Relaxed structures from a DFT study of the etch step (*N)Si(OH)3 + H2O(g) → *NH + Si(OH)4(g) (H2O breaking the last Si-N back bond, with a neighbouring group of the surface as the proton's relay; once the site has reacted with 2 H2O) on β-Si3N4(0001) with 6.0 OH and 6.0 NH per nm²

They can include metastable forms, forms that only their symmetry keeps from distorting, and reference structures, such as a clean host or a free molecule. Many lattices were held, and may come from another functional. Learned potentials proposed many of the starting structures, and made any amorphous part.

A slab (42 H, 60 N, 12 O and 45 Si atoms), relaxed in r2SCAN+rVV10 with the first 60 atoms held:
159
Lattice="13.1581 0 0 -6.5791 11.3953 0 0 0 25" pbc="T T F"
H 10.91 0.98 6
H 6.86 1.36 6
H 1.97 1.46 6
H 4.33 4.77 6
H 0.28 5.16 6
H 8.55 5.26 6
H -2.25 8.57 6
H 6.86 8.96 6
H 1.97 9.06 6
H 4.55 1.87 6.36
H -0.66 2.73 6.36
H 9.27 3 6.36
H -2.03 5.66 6.36
H 5.92 6.52 6.36
H 2.69 6.8 6.36
H 4.55 9.46 6.36
H -0.66 10.32 6.36
H -3.89 10.6 6.36
N 8.77 0 7.2
Si 10.49 0.21 7.2
Si 7.73 1.38 7.2
Si 1.52 2.21 7.2
N -0.2 2.39 7.2
N 4.61 2.43 7.2
N 8.75 2.78 7.2
N 2.19 3.8 7.2
Si 3.91 4.01 7.2
Si 1.15 5.18 7.2
Si 8.1 6.01 7.2
N -1.97 6.22 7.2
N 6.38 6.19 7.2
N 2.17 6.58 7.2
N 8.768 7.6 7.2
Si -2.67 7.81 7.2
Si 7.73 8.98 7.2
Si 1.52 9.8 7.2
N -0.2 9.99 7.2
N 4.61 10.02 7.2
N -4.41 10.38 7.2
N 4.39 0 8.65
N 10.98 1.02 8.65
N 1.97 1.37 8.65
N 6.78 1.41 8.65
Si 5.06 1.59 8.65
Si -1.15 2.42 8.65
Si 9.25 3.59 8.65
N -2.19 3.8 8.65
N 4.41 4.82 8.65
N 0.2 5.2 8.65
N 8.55 5.17 8.65
Si -1.52 5.39 8.65
Si 5.43 6.22 8.65
Si 2.67 7.38 8.65
N 4.39 7.6 8.65
N -2.17 8.62 8.65
N 1.97 8.97 8.65
N 6.78 9 8.65
Si 5.06 9.19 8.65
Si -1.15 10.02 8.65
Si -3.91 11.18 8.65
N 8.765 0.007 10.121
Si 10.485 0.196 10.097
Si 7.736 1.401 10.1
Si 1.503 2.208 10.097
N -0.222 2.397 10.1
N 4.629 2.422 10.098
N 8.768 2.796 10.103
Si 3.914 4 10.111
Si 1.157 5.185 10.114
Si 8.094 6.005 10.099
N -1.938 6.211 10.108
N 6.364 6.18 10.098
N 2.174 6.59 10.096
N -4.378 7.594 10.119
Si -2.656 7.797 10.104
Si 7.743 8.981 10.097
Si 1.502 9.815 10.092
N -0.22 9.996 10.1
N 4.611 10.008 10.096
N -4.383 10.37 10.094
N 2.193 3.799 10.168
N 2.007 1.336 11.463
N 8.572 5.192 11.541
Si 2.674 7.424 11.534
N 1.941 8.983 11.542
N 6.801 9.022 11.546
N 10.989 0.977 11.551
N 6.795 1.445 11.554
Si 5.07 1.589 11.559
Si -1.176 2.39 11.555
Si 9.254 3.61 11.564
N 4.378 4.812 11.576
N 0.247 5.208 11.599
Si -1.49 5.379 11.571
Si 5.423 6.211 11.559
N 4.387 7.6 11.623
N -2.147 8.588 11.554
Si 5.084 9.178 11.55
Si -1.157 10.001 11.567
Si -3.895 11.171 11.56
N -2.18 3.795 11.663
N -2.175 11.391 11.667
H 2.205 1.946 12.251
N 6.455 6.235 12.898
N 2.222 6.567 12.948
N -4.41 10.327 12.945
Si 10.466 0.208 13.028
Si 7.731 1.366 13.016
N -0.305 2.322 13.022
N 4.5 2.44 12.957
N 8.766 2.734 12.967
Si 8.125 6.028 13.004
N -2.017 6.24 12.975
Si -2.683 7.839 13.029
Si 7.734 8.957 13.018
Si 1.533 9.816 13.013
N -0.166 10.011 12.976
N 4.55 10.01 12.97
H 0.508 1.729 13.112
Si 3.939 4.062 13.068
Si 1.176 5.225 13.08
N 2.185 11.394 13.146
N -4.373 7.606 13.16
H 3.986 1.797 13.562
H 9.531 2.644 13.637
H -0.251 3.139 13.612
N 2.242 3.94 13.56
H -2.536 5.621 13.604
H 3.017 6.489 13.581
H 4.029 9.384 13.588
H -0.472 10.733 13.631
H 5.966 6.301 13.784
H -3.811 10.474 13.752
H -0.674 5.906 14.042
H 5.909 9.499 14.044
H 11.756 1.569 14.075
H 5.978 1.949 14.193
H 8.412 4.245 14.238
H 1.878 8.034 14.23
H -1.276 8.993 14.238
O 10.947 1.046 14.339
O 6.73 1.339 14.308
O 4.617 4.942 14.279
O 8.628 5.19 14.315
O 0.12 5.381 14.325
O -2.183 8.659 14.343
O 2.065 8.984 14.316
O 6.734 9.031 14.318
O 2.281 1.465 14.733
Si 2.011 3.034 15.029
H 4.271 4.657 15.146
H 1.629 0.822 15.155
H 7.026 10.444 15.458
H 0.16 4.055 15.632
O 0.544 3.166 15.708
H 12.808 0.326 15.821
O -6.049 11.324 15.874
O 3.18 3.608 16.051
H 3.307 3.128 16.875

A slab (38 H, 60 N, 8 O and 44 Si atoms), relaxed in r2SCAN+rVV10 with the first 60 atoms held:
150
Lattice="13.1581 0 0 -6.5791 11.3953 0 0 0 25" pbc="T T F"
H 10.91 0.98 6
H 6.86 1.36 6
H 1.97 1.46 6
H 4.33 4.77 6
H 0.28 5.16 6
H 8.55 5.26 6
H -2.25 8.57 6
H 6.86 8.96 6
H 1.97 9.06 6
H 4.55 1.87 6.36
H -0.66 2.73 6.36
H 9.27 3 6.36
H -2.03 5.66 6.36
H 5.92 6.52 6.36
H 2.69 6.8 6.36
H 4.55 9.46 6.36
H -0.66 10.32 6.36
H -3.89 10.6 6.36
N 8.77 0 7.2
Si 10.49 0.21 7.2
Si 7.73 1.38 7.2
Si 1.52 2.21 7.2
N -0.2 2.39 7.2
N 4.61 2.43 7.2
N 8.75 2.78 7.2
N 2.19 3.8 7.2
Si 3.91 4.01 7.2
Si 1.15 5.18 7.2
Si 8.1 6.01 7.2
N -1.97 6.22 7.2
N 6.38 6.19 7.2
N 2.17 6.58 7.2
N 8.768 7.6 7.2
Si -2.67 7.81 7.2
Si 7.73 8.98 7.2
Si 1.52 9.8 7.2
N -0.2 9.99 7.2
N 4.61 10.02 7.2
N -4.41 10.38 7.2
N 4.39 0 8.65
N 10.98 1.02 8.65
N 1.97 1.37 8.65
N 6.78 1.41 8.65
Si 5.06 1.59 8.65
Si -1.15 2.42 8.65
Si 9.25 3.59 8.65
N -2.19 3.8 8.65
N 4.41 4.82 8.65
N 0.2 5.2 8.65
N 8.55 5.17 8.65
Si -1.52 5.39 8.65
Si 5.43 6.22 8.65
Si 2.67 7.38 8.65
N 4.39 7.6 8.65
N -2.17 8.62 8.65
N 1.97 8.97 8.65
N 6.78 9 8.65
Si 5.06 9.19 8.65
Si -1.15 10.02 8.65
Si -3.91 11.18 8.65
N 8.77 0.005 10.114
Si 10.49 0.198 10.099
Si 7.742 1.396 10.096
Si 1.502 2.213 10.093
N -0.224 2.399 10.107
N 4.628 2.415 10.099
N 8.766 2.796 10.102
N 2.197 3.801 10.15
Si 3.918 3.996 10.106
Si 1.161 5.187 10.104
Si 8.086 6.005 10.1
N -1.955 6.208 10.104
N 6.359 6.189 10.102
N 2.185 6.589 10.1
N -4.383 7.591 10.119
Si -2.662 7.795 10.1
Si 7.741 8.98 10.099
Si 1.505 9.813 10.094
N -0.219 9.992 10.1
N 4.616 10.007 10.1
N -4.388 10.374 10.098
N 10.986 0.99 11.548
N 2.017 1.348 11.463
N 6.8 1.432 11.547
Si 2.671 7.421 11.55
N 1.947 8.981 11.541
Si 5.082 1.572 11.551
Si -1.176 2.399 11.572
Si 9.246 3.606 11.568
N 4.413 4.796 11.568
N 0.23 5.217 11.566
N 8.527 5.177 11.551
Si -1.497 5.386 11.57
Si 5.419 6.213 11.564
N -2.158 8.586 11.552
N 6.805 9.021 11.551
Si 5.086 9.193 11.566
Si -1.153 9.988 11.568
Si -3.894 11.177 11.561
N -2.19 3.802 11.667
N 4.39 7.603 11.655
N -2.174 11.379 11.672
H 2.266 2.011 12.196
Si 10.457 0.223 13.025
Si 7.73 1.358 13.013
N 4.544 2.423 12.955
N 8.754 2.735 12.973
Si 1.162 5.194 13.033
Si 8.125 6.03 13.013
N -2.011 6.243 12.976
N 6.422 6.234 12.964
N 2.181 6.565 12.957
Si -2.686 7.828 13.026
Si 7.737 8.978 13.024
Si 1.541 9.81 13.014
N -0.162 9.992 12.976
N 4.565 10.046 12.966
N -4.424 10.363 12.972
H 0.539 1.77 13.061
N -0.302 2.33 13.052
Si 3.949 4.032 13.052
N -4.382 7.61 13.143
N 2.18 11.391 13.128
N 2.252 3.894 13.306
H 4.114 1.782 13.615
H 9.529 2.617 13.631
H -0.207 3.179 13.597
H -2.498 5.622 13.626
H 2.956 6.475 13.615
H 6.118 6.952 13.624
H 4.127 9.42 13.644
H -0.47 10.707 13.637
H -3.75 10.392 13.734
H 11.728 1.566 14.125
H 2.014 3.345 14.126
H 8.471 4.237 14.224
H 5.423 5.163 14.224
H -0.605 5.712 14.222
O 10.878 1.096 14.328
O 6.745 1.319 14.317
H 6.039 1.982 14.255
O 0.167 5.125 14.326
O 8.642 5.191 14.315
H 1.871 8.047 14.266
O -2.221 8.681 14.335
O 6.756 8.906 14.328
H -1.299 8.979 14.261
O 2.075 8.994 14.323
H 6.06 9.582 14.299
O 4.515 4.835 14.353

A slab (38 H, 60 N, 8 O and 44 Si atoms), relaxed in r2SCAN+rVV10 with the first 60 atoms held:
150
Lattice="13.1581 0 0 -6.5791 11.3953 0 0 0 25" pbc="T T F"
H 10.91 0.98 6
H 6.86 1.36 6
H 1.97 1.46 6
H 4.33 4.77 6
H 0.28 5.16 6
H 8.55 5.26 6
H -2.25 8.57 6
H 6.86 8.96 6
H 1.97 9.06 6
H 4.55 1.87 6.36
H -0.66 2.73 6.36
H 9.27 3 6.36
H -2.03 5.66 6.36
H 5.92 6.52 6.36
H 2.69 6.8 6.36
H 4.55 9.46 6.36
H -0.66 10.32 6.36
H -3.89 10.6 6.36
N 8.77 0 7.2
Si 10.49 0.21 7.2
Si 7.73 1.38 7.2
Si 1.52 2.21 7.2
N -0.2 2.39 7.2
N 4.61 2.43 7.2
N 8.75 2.78 7.2
N 2.19 3.8 7.2
Si 3.91 4.01 7.2
Si 1.15 5.18 7.2
Si 8.1 6.01 7.2
N -1.97 6.22 7.2
N 6.38 6.19 7.2
N 2.17 6.58 7.2
N 8.768 7.6 7.2
Si -2.67 7.81 7.2
Si 7.73 8.98 7.2
Si 1.52 9.8 7.2
N -0.2 9.99 7.2
N 4.61 10.02 7.2
N -4.41 10.38 7.2
N 4.39 0 8.65
N 10.98 1.02 8.65
N 1.97 1.37 8.65
N 6.78 1.41 8.65
Si 5.06 1.59 8.65
Si -1.15 2.42 8.65
Si 9.25 3.59 8.65
N -2.19 3.8 8.65
N 4.41 4.82 8.65
N 0.2 5.2 8.65
N 8.55 5.17 8.65
Si -1.52 5.39 8.65
Si 5.43 6.22 8.65
Si 2.67 7.38 8.65
N 4.39 7.6 8.65
N -2.17 8.62 8.65
N 1.97 8.97 8.65
N 6.78 9 8.65
Si 5.06 9.19 8.65
Si -1.15 10.02 8.65
Si -3.91 11.18 8.65
N 8.77 0.009 10.115
Si 10.49 0.2 10.097
Si 7.74 1.399 10.096
Si 1.503 2.213 10.093
N -0.223 2.395 10.107
N 4.628 2.415 10.098
N 8.764 2.799 10.103
N 2.2 3.8 10.146
Si 3.92 3.997 10.108
Si 1.159 5.182 10.104
Si 8.083 6.006 10.1
N -1.955 6.208 10.104
N 6.356 6.191 10.104
N 2.178 6.59 10.1
N -4.383 7.591 10.12
Si -2.662 7.794 10.1
Si 7.741 8.981 10.098
Si 1.509 9.816 10.094
N -0.216 9.989 10.102
N 4.616 10.011 10.097
N -4.386 10.374 10.098
N 10.983 0.994 11.546
N 2.018 1.348 11.464
N 6.798 1.435 11.547
N 1.966 8.995 11.546
N 6.805 9.023 11.55
Si 5.078 1.575 11.552
Si -1.176 2.402 11.57
Si 9.244 3.61 11.568
N 4.413 4.796 11.571
N 0.224 5.18 11.558
N 8.523 5.18 11.553
Si -1.495 5.381 11.568
Si 5.411 6.215 11.568
Si 2.662 7.414 11.554
N -2.157 8.585 11.552
Si 5.085 9.191 11.558
Si -1.153 9.986 11.568
Si -3.893 11.177 11.561
N -2.194 3.8 11.667
N 4.385 7.607 11.652
N -2.171 11.378 11.674
H 2.268 2.014 12.195
N 2.12 6.573 12.922
Si 10.457 0.228 13.018
Si 7.725 1.369 13.01
N 4.539 2.425 12.953
N 8.751 2.743 12.975
Si 1.156 5.19 13.03
Si 8.12 6.033 13.014
N -2.012 6.241 12.971
N 6.419 6.239 12.963
Si -2.685 7.824 13.025
Si 7.737 8.979 13.022
Si 1.543 9.814 13.002
N -0.158 9.993 12.98
N 4.567 10.051 12.959
N -4.421 10.363 12.971
N 8.755 0.006 13.135
H 0.536 1.766 13.054
N -0.31 2.321 13.056
Si 3.944 4.043 13.062
N -4.382 7.612 13.148
N 2.249 3.888 13.306
H 4.09 1.785 13.603
H 9.527 2.625 13.631
H -0.204 3.175 13.593
H -2.485 5.618 13.627
H 6.104 6.943 13.632
H 4.134 9.409 13.621
H -0.466 10.724 13.624
H -3.744 10.388 13.73
H 2.618 6.813 13.772
H 11.729 1.56 14.125
H 2.011 3.338 14.126
H 6.017 1.969 14.237
H 8.462 4.24 14.221
H 5.441 5.132 14.24
H -1.286 8.968 14.239
O 10.879 1.085 14.332
O 6.74 1.323 14.316
O 0.166 5.1 14.328
O 8.634 5.194 14.318
H -0.584 5.716 14.25
O -2.209 8.676 14.332
O 6.751 8.923 14.325
O 2.099 8.963 14.304
H 6.056 9.599 14.268
O 4.537 4.8 14.376
H 2.142 9.491 15.109

A slab (38 H, 60 N, 8 O and 44 Si atoms), relaxed in r2SCAN+rVV10 with the first 60 atoms held:
150
Lattice="13.1581 0 0 -6.5791 11.3953 0 0 0 25" pbc="T T F"
H 10.91 0.98 6
H 6.86 1.36 6
H 1.97 1.46 6
H 4.33 4.77 6
H 0.28 5.16 6
H 8.55 5.26 6
H -2.25 8.57 6
H 6.86 8.96 6
H 1.97 9.06 6
H 4.55 1.87 6.36
H -0.66 2.73 6.36
H 9.27 3 6.36
H -2.03 5.66 6.36
H 5.92 6.52 6.36
H 2.69 6.8 6.36
H 4.55 9.46 6.36
H -0.66 10.32 6.36
H -3.89 10.6 6.36
N 8.77 0 7.2
Si 10.49 0.21 7.2
Si 7.73 1.38 7.2
Si 1.52 2.21 7.2
N -0.2 2.39 7.2
N 4.61 2.43 7.2
N 8.75 2.78 7.2
N 2.19 3.8 7.2
Si 3.91 4.01 7.2
Si 1.15 5.18 7.2
Si 8.1 6.01 7.2
N -1.97 6.22 7.2
N 6.38 6.19 7.2
N 2.17 6.58 7.2
N 8.768 7.6 7.2
Si -2.67 7.81 7.2
Si 7.73 8.98 7.2
Si 1.52 9.8 7.2
N -0.2 9.99 7.2
N 4.61 10.02 7.2
N -4.41 10.38 7.2
N 4.39 0 8.65
N 10.98 1.02 8.65
N 1.97 1.37 8.65
N 6.78 1.41 8.65
Si 5.06 1.59 8.65
Si -1.15 2.42 8.65
Si 9.25 3.59 8.65
N -2.19 3.8 8.65
N 4.41 4.82 8.65
N 0.2 5.2 8.65
N 8.55 5.17 8.65
Si -1.52 5.39 8.65
Si 5.43 6.22 8.65
Si 2.67 7.38 8.65
N 4.39 7.6 8.65
N -2.17 8.62 8.65
N 1.97 8.97 8.65
N 6.78 9 8.65
Si 5.06 9.19 8.65
Si -1.15 10.02 8.65
Si -3.91 11.18 8.65
N 8.769 0.006 10.124
Si 10.489 0.202 10.099
Si 7.738 1.398 10.097
Si 1.503 2.216 10.09
N -0.224 2.4 10.102
N 4.626 2.415 10.098
N 8.767 2.795 10.102
N 2.195 3.803 10.143
Si 3.916 3.998 10.11
Si 1.157 5.188 10.112
Si 8.086 6.005 10.098
N -1.959 6.207 10.103
N 6.36 6.192 10.1
N 2.186 6.59 10.1
N -4.383 7.59 10.121
Si -2.662 7.794 10.099
Si 7.743 8.979 10.096
Si 1.507 9.81 10.095
N -0.217 9.991 10.1
N 4.615 10.011 10.1
N -4.377 10.363 10.093
N 2.008 1.327 11.441
N 6.794 1.436 11.549
N 1.951 8.979 11.544
N 6.806 9.029 11.55
N 10.985 0.999 11.557
Si 5.068 1.575 11.554
Si -1.152 2.406 11.575
Si 9.255 3.61 11.561
N 4.424 4.79 11.571
N 0.226 5.231 11.57
N 8.529 5.177 11.55
Si -1.494 5.388 11.571
Si 5.419 6.208 11.562
Si 2.67 7.409 11.556
N -2.159 8.587 11.551
Si 5.088 9.187 11.559
Si -1.153 9.988 11.566
Si -3.894 11.171 11.555
N -2.183 3.8 11.671
N 4.391 7.602 11.655
N -2.174 11.375 11.671
H 2.091 1.945 12.24
Si 10.46 0.217 13.002
Si 7.726 1.363 13.007
N -0.17 2.381 12.976
N 4.527 2.417 12.963
N 8.762 2.733 12.965
Si 8.129 6.035 13.009
N -2.027 6.247 12.967
N 6.429 6.245 12.956
N 2.183 6.557 12.963
Si -2.688 7.831 13.023
Si 7.736 8.983 13.023
Si 1.539 9.806 13.012
N -0.161 9.996 12.975
N 4.566 10.043 12.967
N -4.426 10.37 12.975
Si 3.94 4.034 13.064
Si 1.139 5.187 13.06
N -4.384 7.617 13.149
N 2.182 11.393 13.144
H 0.215 1.468 13.195
N 2.26 3.934 13.324
H 4.071 1.777 13.607
H 9.541 2.648 13.617
H -2.489 5.624 13.631
H 2.959 6.456 13.618
H 6.123 6.963 13.616
H 4.097 9.411 13.619
H -0.472 10.709 13.635
H -3.745 10.392 13.73
H -0.65 2.728 13.798
H 1.861 3.111 13.753
H 6.018 1.97 14.229
H 8.446 4.24 14.213
H 5.451 5.178 14.172
H -0.608 5.806 14.215
H 1.9 8.038 14.245
H 6.029 9.573 14.246
O 10.933 1.085 14.328
O 6.752 1.337 14.32
O 4.551 4.845 14.341
O 0.147 5.208 14.35
O 8.633 5.189 14.313
O -2.218 8.683 14.333
O 6.745 8.921 14.322
H -1.295 8.975 14.259
O 2.08 8.993 14.322
H 10.459 0.826 15.126

A slab (38 H, 60 N, 8 O and 44 Si atoms), relaxed in r2SCAN+rVV10 with the first 60 atoms held:
150
Lattice="13.1581 0 0 -6.5791 11.3953 0 0 0 25" pbc="T T F"
H 10.91 0.98 6
H 6.86 1.36 6
H 1.97 1.46 6
H 4.33 4.77 6
H 0.28 5.16 6
H 8.55 5.26 6
H -2.25 8.57 6
H 6.86 8.96 6
H 1.97 9.06 6
H 4.55 1.87 6.36
H -0.66 2.73 6.36
H 9.27 3 6.36
H -2.03 5.66 6.36
H 5.92 6.52 6.36
H 2.69 6.8 6.36
H 4.55 9.46 6.36
H -0.66 10.32 6.36
H -3.89 10.6 6.36
N 8.77 0 7.2
Si 10.49 0.21 7.2
Si 7.73 1.38 7.2
Si 1.52 2.21 7.2
N -0.2 2.39 7.2
N 4.61 2.43 7.2
N 8.75 2.78 7.2
N 2.19 3.8 7.2
Si 3.91 4.01 7.2
Si 1.15 5.18 7.2
Si 8.1 6.01 7.2
N -1.97 6.22 7.2
N 6.38 6.19 7.2
N 2.17 6.58 7.2
N 8.768 7.6 7.2
Si -2.67 7.81 7.2
Si 7.73 8.98 7.2
Si 1.52 9.8 7.2
N -0.2 9.99 7.2
N 4.61 10.02 7.2
N -4.41 10.38 7.2
N 4.39 0 8.65
N 10.98 1.02 8.65
N 1.97 1.37 8.65
N 6.78 1.41 8.65
Si 5.06 1.59 8.65
Si -1.15 2.42 8.65
Si 9.25 3.59 8.65
N -2.19 3.8 8.65
N 4.41 4.82 8.65
N 0.2 5.2 8.65
N 8.55 5.17 8.65
Si -1.52 5.39 8.65
Si 5.43 6.22 8.65
Si 2.67 7.38 8.65
N 4.39 7.6 8.65
N -2.17 8.62 8.65
N 1.97 8.97 8.65
N 6.78 9 8.65
Si 5.06 9.19 8.65
Si -1.15 10.02 8.65
Si -3.91 11.18 8.65
N 8.77 0.004 10.114
Si 10.49 0.198 10.099
Si 7.742 1.396 10.096
Si 1.502 2.213 10.093
N -0.223 2.399 10.107
N 4.628 2.415 10.1
N 8.766 2.796 10.102
N 2.197 3.801 10.15
Si 3.919 3.996 10.106
Si 1.16 5.187 10.104
Si 8.086 6.005 10.099
N -1.955 6.208 10.104
N 6.359 6.189 10.102
N 2.185 6.589 10.1
N -4.383 7.591 10.119
Si -2.662 7.795 10.1
Si 7.741 8.98 10.099
Si 1.505 9.813 10.094
N -0.219 9.992 10.1
N 4.616 10.008 10.1
N -4.388 10.374 10.098
N 10.986 0.99 11.548
N 2.018 1.348 11.463
N 6.801 1.431 11.548
Si 2.671 7.421 11.55
N 1.947 8.981 11.541
Si 5.083 1.572 11.552
Si -1.175 2.399 11.571
Si 9.246 3.606 11.568
N 4.413 4.796 11.568
N 0.23 5.217 11.566
N 8.527 5.177 11.551
Si -1.497 5.386 11.57
Si 5.419 6.213 11.564
N -2.158 8.587 11.552
N 6.805 9.021 11.551
Si 5.086 9.193 11.566
Si -1.153 9.988 11.569
Si -3.894 11.177 11.561
N -2.19 3.802 11.668
N 4.391 7.603 11.655
N -2.173 11.379 11.673
H 2.276 2.011 12.193
Si 10.458 0.223 13.025
Si 7.731 1.359 13.013
N -0.3 2.33 13.05
N 4.544 2.424 12.954
N 8.754 2.737 12.973
Si 1.162 5.194 13.034
Si 8.125 6.031 13.012
N -2.012 6.243 12.976
N 6.422 6.235 12.963
N 2.181 6.565 12.958
Si -2.686 7.828 13.025
Si 7.737 8.978 13.023
Si 1.541 9.811 13.013
N -0.161 9.993 12.976
N 4.565 10.046 12.966
N -4.423 10.364 12.972
H 0.543 1.773 13.055
Si 3.949 4.032 13.052
N -4.382 7.611 13.142
N 2.181 11.391 13.128
N 2.253 3.896 13.306
H 4.124 1.783 13.621
H 9.529 2.619 13.631
H -0.208 3.178 13.598
H -2.5 5.622 13.625
H 2.956 6.475 13.615
H 6.118 6.953 13.624
H 4.129 9.421 13.644
H -0.471 10.706 13.638
H -3.749 10.392 13.733
H 11.729 1.563 14.129
H 2.01 3.329 14.111
H 8.47 4.239 14.224
H 5.426 5.161 14.223
H -0.606 5.712 14.222
O 10.878 1.095 14.329
O 6.75 1.319 14.32
H 6.052 1.99 14.27
O 0.167 5.126 14.326
O 8.641 5.193 14.316
H 1.869 8.048 14.268
O -2.221 8.679 14.335
O 6.758 8.907 14.329
H -1.299 8.976 14.264
O 2.074 8.996 14.324
H 6.064 9.585 14.303
O 4.517 4.834 14.354

A slab (38 H, 60 N, 8 O and 44 Si atoms), relaxed in r2SCAN+rVV10 with the first 60 atoms held:
150
Lattice="13.1581 0 0 -6.5791 11.3953 0 0 0 25" pbc="T T F"
H 10.91 0.98 6
H 6.86 1.36 6
H 1.97 1.46 6
H 4.33 4.77 6
H 0.28 5.16 6
H 8.55 5.26 6
H -2.25 8.57 6
H 6.86 8.96 6
H 1.97 9.06 6
H 4.55 1.87 6.36
H -0.66 2.73 6.36
H 9.27 3 6.36
H -2.03 5.66 6.36
H 5.92 6.52 6.36
H 2.69 6.8 6.36
H 4.55 9.46 6.36
H -0.66 10.32 6.36
H -3.89 10.6 6.36
N 8.77 0 7.2
Si 10.49 0.21 7.2
Si 7.73 1.38 7.2
Si 1.52 2.21 7.2
N -0.2 2.39 7.2
N 4.61 2.43 7.2
N 8.75 2.78 7.2
N 2.19 3.8 7.2
Si 3.91 4.01 7.2
Si 1.15 5.18 7.2
Si 8.1 6.01 7.2
N -1.97 6.22 7.2
N 6.38 6.19 7.2
N 2.17 6.58 7.2
N 8.768 7.6 7.2
Si -2.67 7.81 7.2
Si 7.73 8.98 7.2
Si 1.52 9.8 7.2
N -0.2 9.99 7.2
N 4.61 10.02 7.2
N -4.41 10.38 7.2
N 4.39 0 8.65
N 10.98 1.02 8.65
N 1.97 1.37 8.65
N 6.78 1.41 8.65
Si 5.06 1.59 8.65
Si -1.15 2.42 8.65
Si 9.25 3.59 8.65
N -2.19 3.8 8.65
N 4.41 4.82 8.65
N 0.2 5.2 8.65
N 8.55 5.17 8.65
Si -1.52 5.39 8.65
Si 5.43 6.22 8.65
Si 2.67 7.38 8.65
N 4.39 7.6 8.65
N -2.17 8.62 8.65
N 1.97 8.97 8.65
N 6.78 9 8.65
Si 5.06 9.19 8.65
Si -1.15 10.02 8.65
Si -3.91 11.18 8.65
N 8.768 0.007 10.125
Si 10.489 0.2 10.099
Si 7.738 1.4 10.097
Si 1.503 2.213 10.088
N -0.223 2.396 10.103
N 4.626 2.419 10.099
N 8.769 2.795 10.102
N 2.191 3.801 10.148
Si 3.911 4.001 10.109
Si 1.154 5.189 10.113
Si 8.092 6.005 10.098
N -1.958 6.207 10.102
N 6.363 6.185 10.101
N 2.182 6.59 10.098
N -4.382 7.592 10.117
Si -2.663 7.794 10.099
Si 7.741 8.976 10.099
Si 1.505 9.812 10.094
N -0.217 9.995 10.1
N 4.615 10.01 10.102
N -4.377 10.36 10.09
N 2.016 1.319 11.434
N 8.566 5.188 11.54
Si 2.673 7.415 11.548
N 1.949 8.983 11.543
N 10.982 0.999 11.557
N 6.792 1.439 11.55
Si 5.067 1.578 11.553
Si -1.149 2.4 11.575
Si 9.26 3.613 11.559
N 4.398 4.801 11.573
N 0.223 5.238 11.573
Si -1.5 5.388 11.571
Si 5.426 6.204 11.567
N 4.39 7.597 11.649
N -2.157 8.589 11.55
N 6.804 9.023 11.55
Si 5.089 9.181 11.562
Si -1.153 9.99 11.566
Si -3.892 11.157 11.553
N -2.175 3.794 11.677
N -2.173 11.379 11.677
H 2.175 1.933 12.22
N 6.448 6.192 12.918
Si 10.459 0.215 13.001
Si 7.728 1.368 13.005
N -0.153 2.351 12.974
N 4.512 2.431 12.961
N 8.76 2.736 12.959
Si 3.905 4.038 13.043
Si 8.128 6.027 13.006
N -2.025 6.247 12.97
N 2.182 6.574 12.964
Si -2.69 7.833 13.023
Si 7.725 8.963 13.032
Si 1.539 9.808 13.013
N -0.16 10 12.975
N 4.564 10.043 12.963
N -4.428 10.354 12.965
H 0.241 1.429 13.14
Si 1.124 5.217 13.065
N -4.38 7.61 13.147
N 8.758 0 13.151
N 2.228 3.946 13.345
H 1.742 3.078 13.536
H 4.069 1.786 13.61
H 9.53 2.669 13.623
H -2.504 5.625 13.624
H 2.975 6.481 13.597
H 4.123 9.409 13.631
H -0.474 10.714 13.633
H -3.755 10.385 13.728
H -0.66 2.626 13.808
H 5.982 6.407 13.792
H 6.029 2.001 14.223
H 8.408 4.257 14.247
H -0.636 5.835 14.192
H 1.893 8.033 14.215
H -1.289 8.977 14.245
O 10.935 1.083 14.328
O 6.747 1.352 14.317
O 4.518 4.893 14.323
O 8.643 5.196 14.318
O -2.211 8.682 14.332
O 2.069 8.986 14.322
H 6.062 9.613 14.28
O 0.138 5.265 14.357
O 6.767 8.952 14.35
H 10.443 0.838 15.119
H 3.956 4.805 15.1
